Computed values

r2SCAN with HSE06 band edges gives a LaS/Ge(001) stack (remark: this method failed its lab check) a ΦBn of 0.56 eV and a ΦBp of 0.09 eV.
HSE06 predicts that substitutional Mg on the Ga site at the HfN(111)/GaN(0001) interface (areal density 2.85 × 10¹⁴ cm⁻²) (remark: another sort of site lies lower; a lone dopant may differ; an idealized interface; the same calculation in r2SCAN failed its lab check on Si and Ge) has an n-type SBH modulation by the interfacial dopant, relative to the undoped contact of 1.28 eV.